Simulation summary

compound	symmetry	method	formation energy per atom [eV per atom]
Ca$_2$HgZnS$_4$	#160	OFR2	-1.20
AuRhCuZn	#216	MS2	-0.18